Within r²SCAN+rVV10, a-Sb30Se32Te38 (remark: a learned potential made the glass; this method failed its lab check; its conductivities tend to be low) is found to have a thermal conductivity (Allen-Feldman, 600 K) of 0.158 W m⁻¹ K⁻¹.
amorphous Si93Ca7 oxynitride with 51% N was studied in r²SCAN+rVV10 (remark: a learned potential made the glass; this method failed its lab check; its conductivities tend to be low), where its thermal conductivity (Allen-Feldman, 600 K) equals 1.33 W m⁻¹ K⁻¹.
Within r²SCAN+rVV10, a-Al0.45Si0.25Ge0.19La0.11O1.72 (remark: a learned potential made the glass; this method failed its lab check; its conductivities tend to be low) is found to have a thermal conductivity (Allen-Feldman, 100 K) of 0.388 W m⁻¹ K⁻¹, a thermal conductivity (Allen-Feldman, 150 K) of 0.555 W m⁻¹ K⁻¹, a thermal conductivity (Allen-Feldman, 200 K) of 0.675 W m⁻¹ K⁻¹, a thermal conductivity (Allen-Feldman, 250 K) of 0.762 W m⁻¹ K⁻¹, a thermal conductivity (Allen-Feldman, 400 K) of 0.910 W m⁻¹ K⁻¹ and a thermal conductivity (Allen-Feldman, 500 K) of 0.959 W m⁻¹ K⁻¹.
Within r²SCAN+rVV10, a-Ti0.7Si0.15Ge0.09La0.06O1.97 (remark: a learned potential made the glass; this method failed its lab check; its conductivities tend to be low) is found to have a thermal conductivity (Allen-Feldman, 600 K) of 1.18 W m⁻¹ K⁻¹.
Within r²SCAN+rVV10, a-Si0.6C0.27N0.13 (2.200 g/cc) (remark: a learned potential made the glass; this method failed its lab check; its conductivities tend to be low) is found to have a thermal conductivity (Allen-Feldman, 600 K) of 0.860 W m⁻¹ K⁻¹.
Within r²SCAN+rVV10, a-Sn0.45In0.35Zr0.14Ge0.06O1.825 (remark: a learned potential made the glass; this method failed its lab check; its conductivities tend to be low) is found to have a thermal conductivity (Allen-Feldman, 100 K) of 0.444 W m⁻¹ K⁻¹, a thermal conductivity (Allen-Feldman, 150 K) of 0.596 W m⁻¹ K⁻¹, a thermal conductivity (Allen-Feldman, 200 K) of 0.702 W m⁻¹ K⁻¹, a thermal conductivity (Allen-Feldman, 250 K) of 0.776 W m⁻¹ K⁻¹, a thermal conductivity (Allen-Feldman, 400 K) of 0.892 W m⁻¹ K⁻¹ and a thermal conductivity (Allen-Feldman, 500 K) of 0.927 W m⁻¹ K⁻¹.
a-Si–C–N–H (17 at.% Si, 65 at.% C, 11 at.% N and 7 at.% H, 2.891 g/cc) was studied in r²SCAN+rVV10 (remark: a learned potential made the glass; the alloy has partly unmixed; this method failed its lab check; its conductivities tend to be low), where its thermal conductivity (Allen-Feldman, 600 K) equals 2.01 W m⁻¹ K⁻¹.
Within r²SCAN+rVV10, amorphous C63Si32H5 at 2.462 g/cm³ (remark: a learned potential made the glass; this method failed its lab check; its conductivities tend to be low) is found to have a thermal conductivity (Allen-Feldman, 600 K) of 1.26 W m⁻¹ K⁻¹.
Within r²SCAN+rVV10, a-In0.5Ga0.23Sn0.18Zn0.09O1.545 (remark: a learned potential made the glass; this method failed its lab check; its conductivities tend to be low) is found to have a thermal conductivity (Allen-Feldman, 100 K) of 0.453 W m⁻¹ K⁻¹, a thermal conductivity (Allen-Feldman, 150 K) of 0.593 W m⁻¹ K⁻¹, a thermal conductivity (Allen-Feldman, 200 K) of 0.689 W m⁻¹ K⁻¹, a thermal conductivity (Allen-Feldman, 250 K) of 0.756 W m⁻¹ K⁻¹, a thermal conductivity (Allen-Feldman, 400 K) of 0.857 W m⁻¹ K⁻¹ and a thermal conductivity (Allen-Feldman, 500 K) of 0.888 W m⁻¹ K⁻¹.
Within r²SCAN+rVV10, amorphous Si65Na30B5 oxide (remark: a learned potential made the glass; this method failed its lab check; its conductivities tend to be low) is found to have a thermal conductivity (Allen-Feldman, 100 K) of 0.434 W m⁻¹ K⁻¹, a thermal conductivity (Allen-Feldman, 150 K) of 0.586 W m⁻¹ K⁻¹, a thermal conductivity (Allen-Feldman, 200 K) of 0.688 W m⁻¹ K⁻¹, a thermal conductivity (Allen-Feldman, 250 K) of 0.762 W m⁻¹ K⁻¹, a thermal conductivity (Allen-Feldman, 400 K) of 0.893 W m⁻¹ K⁻¹ and a thermal conductivity (Allen-Feldman, 500 K) of 0.940 W m⁻¹ K⁻¹.
Within r²SCAN+rVV10, a-Zr0.54La0.46OxNy (N/(N+O) = 0.11) (remark: a learned potential made the glass; this method failed its lab check; its conductivities tend to be low) is found to have a thermal conductivity (Allen-Feldman, 600 K) of 0.922 W m⁻¹ K⁻¹.
a-Ta0.74Te0.26O2.37 was studied in r²SCAN+rVV10 (remark: a learned potential made the glass; this method failed its lab check; its conductivities tend to be low), where its thermal conductivity (Allen-Feldman, 600 K) equals 0.701 W m⁻¹ K⁻¹.
amorphous Al30Mg28Si27Zr15 oxynitride with 50% N was studied in r²SCAN+rVV10 (remark: a learned potential made the glass; this method failed its lab check; its conductivities tend to be low), where its thermal conductivity (Allen-Feldman, 600 K) equals 1.37 W m⁻¹ K⁻¹.
a-Si0.56Ca0.32Y0.12O1.62 was studied in r²SCAN+rVV10 (remark: a learned potential made the glass; this method failed its lab check; its conductivities tend to be low), where its thermal conductivity (Allen-Feldman, 600 K) equals 0.915 W m⁻¹ K⁻¹.
a-Ge30Sb36Te34 was studied in r²SCAN+rVV10 (remark: a learned potential made the glass; this method failed its lab check; its conductivities tend to be low), where its thermal conductivity (Allen-Feldman, 600 K) equals 0.158 W m⁻¹ K⁻¹.
amorphous Si72Ba28 oxide was studied in r²SCAN+rVV10 (remark: a learned potential made the glass; this method failed its lab check; its conductivities tend to be low), where its thermal conductivity (Allen-Feldman, 600 K) equals 0.741 W m⁻¹ K⁻¹.